Computed values

crystal & symmetry & method & net moment [μB per atom] \\
\hline
Ag2O4Sc & C2/c, no. 15 & DFT-r2SCAN & 0.00 \\
AsCuNi2O6 & R3, no. 146 & r2SCAN+U & 0.00 \\
Ce5NaS8 & I-4, no. 82 & DFT-r2SCAN & 0.21 \\
Ba2MnSbSe5 & Cmc21 & r2SCAN+rVV10 & 0.44 \\
AsCrTe & P2_13, no. 198 & DFT-r2SCAN & 1.00 \\
CeCl8NaSn2 & P-1, no. 2 & r2SCAN+U & 0.08 \\
As2Ba6NPd & P2_1/c, no. 14 & r2SCAN+rVV10 & 0.10 \\
La3MnGa3Ge2 & P-62m & DFT-r2SCAN & 0.00 \\
Cl2Cs2F4Nb & C2/m, no. 12 & r2SCAN+rVV10 & 0.11 \\
NaTl3Pa2Te6 & C2/m & r2SCAN+rVV10 & 0.00 \\
PdPt5Rh4 & P4/mmm, no. 123 & DFT-r2SCAN & 0.09 \\
CuF6HgK2 & I4/m, no. 87 & r2SCAN+U & 0.00 \\
GeNiOPo & P4/nmm, no. 129 & r2SCAN+rVV10 & 0.06 \\
U5Mo10B24 & Pmmn & DFT-r2SCAN & 0.00 \\
ZnNiAlO4 & C2/c & r2SCAN+U & 0.00 \\
Gd3In5 & Cmcm, no. 63 & DFT-r2SCAN & 0.00 \\